DFT results

Formula & Symmetry & System & Method & Electron work function [eV] \\
\hline
Al1 Mo1 N2(11-20) surface & P3m1 & t_film = 4.5 Å & PBEsol & 3.53 \\